| Formula | Space group | Theory | Result |
|---|---|---|---|
| La$_{3}$Rh$_{2}$(CN)$_{2}$N | I4/mmm, #139 | r²SCAN | interband ε2 (0.5 eV) 7.7; interband ε2 (0.75 eV) 9.2; interband ε2 (1 eV) 14; interband ε2 (1.25 eV) 9.0; interband ε2 (1.5 eV) 6.8; interband ε2 (2 eV) 5.8 |
| ScNiSn | Pnma, #62 | r²SCAN | interband ε2 (3 eV) 12; interband ε2 (5 eV) 8.6 |